First-principles data

1. ordered Cd0.5Zn0.5Cl2 [C2/m]: DFT (LDA) (remark: doubtful: it includes the strain energy of another functional's geometry) formation energy per atom -1.2 eV per atom
2. WSTe [R3m], 2D sheet, 1 layer: PBE+D3(BJ) nearest-neighbor distance averaged over all atoms 2.524 Å, vertical distance between the top and bottom atoms 3.407 Å, lattice parameter a 3.324 Å
3. Zr3NbC4 [R-3m], tin on the niobium site (Sn_Nb), 1 in 4: DFT-r2SCAN electronic DOS in a window of about ±0.4 eV centered on the Fermi energy 0.203 states/eV per atom
4. ordered Al0.25Sc0.5In0.125Ga0.125N [Cmmm]: DFT-PBEsol mean separation ⟨d⟩ between gallium and its 6 closest neighbors 2.193 Å
5. TiO2-II [Pbcn], neutral titanium vacancy (V_Ti), 24-atom cell: DFT-PBEsol total magnetic moment per cell 4 μ_B, maximum local spin moment 0.540 μ_B
6. SnO2, film with its surfaces parallel to the (110) planes, about 7 Å thick, with Zr for the outermost Sn: HSEsol E_vac − E_CBM 3.8 eV
7. InAl2P2As [P3m1]: DFT-PBEsol formation energy per atom -0.4 eV per atom
8. HfSi2C3 [Cmc21], (110) face, 14.9 Å film: DFT-PBEsol ionization potential 3.7 eV
9. Y2AlSi2 [Immm], (100) surface, 4.1 Å film: DFT-PBEsol (remark: doubtful) electronic DOS in a window of about ±0.2 eV centered on the Fermi energy 0.487 states/eV per atom
10. Zn3SSe2 [P3m1], neutral zinc vacancy (V_Zn) (next to 1 S and 3 Se), 24-atom cell: DFT-PBE (remark: doubtful: the moment doesn't fit the electron count, so bands are partly filled on this k-mesh) total magnetic moment per cell 0.778 μ_B, maximum local spin moment 0.161 μ_B
11. ordered Hf0.5Zr0.5S1.5Se0.5 [Pm], 2D sheet, 2 layers: PBE+D3(BJ) cleavage energy Ecl 0.4 J m⁻²
12. hexagonal-diamond Ge, (11-20) face, 6.0 Å film, hydrogen-capped: DFT (LDA) theoretical E_gap 1.8 eV
13. ZrTiS2Se2 [Pm], As substituting for S (next to 1 Ti and 2 Zr), 1 in 8: r2SCAN+D3(BJ) substitution energy 2.5 eV
14. Heusler Co2MnGa, (110) face, 4.0 Å film: DFT-PBEsol electronic DOS in a window of about ±0.2 eV centered on the Fermi energy 1.266 states/eV per atom, spin polarization P close to the Fermi level -26.36 %, maximum local spin moment 3.062 μ_B
15. TaWMo [Fmm2]: PET-MAD-S 1.6 (machine-learned potential) atomic volume 16 Å^3/atom
16. LiMg2Ag [Fm-3m], (110) face, 11.8 Å film: r2SCAN+rVV10 electronic DOS in a window of about ±0.2 eV centered on the Fermi energy 0.455 states/eV per atom
17. SiC3 [P-4m2]: DFT (LDA) atomic volume 8 Å^3/atom
18. RuFe2Ni [P4/mmm], (110) surface, 8.4 Å film: DFT-PBEsol work function φ 4.7 eV
19. GeSb2STe3 [R3m]: DFT (LDA) atomic volume 28 Å^3/atom
20. Na3BN2 [P21/c], neutral native boron interstitial (B_i), 24-atom cell: DFT (LDA) total magnetic moment per cell 1 μ_B, maximum local spin moment 0.410 μ_B
21. CuAl2-type Ta2Ni [I4/mcm], (101) face, 3.8 Å film: DFT-PBE nearest-neighbor distance averaged over all atoms 2.521 Å, slab thickness between the outermost nuclei 2.189 Å, shortest interatomic distance 2.486 Å
22. RuFe, film with its surfaces parallel to the (110) planes, about 8 Å thick, with Ni for the outermost Ru: DFT (LDA) work function φ 4.5 eV
23. ordered Mg3Sb1.5As0.5 [R-3m]: DFT-r2SCAN harmonic mean of the directional hole effective masses 0.388 m_0
24. InCu7O4 [C2/m], neutral native copper interstitial (Cu_i), 24-atom cell, from the pure elements: DFT-PBE energy of formation 1.3 eV